Within RPBE on rescaled r2SCAN geometries, S at a vacancy trap on the N sublattice of tantalum mononitride in P-62m, No. 189 (S coordinated by 5 Ta and 2 N, vacancy formation energy included, S referenced to S2 gas and removed N to elemental N) (remark: not checked against measurements) is found to have a solution energy (without zero-point energy) of 3.19 eV and a solution energy (with zero-point energy from r2SCAN) of 3.26 eV.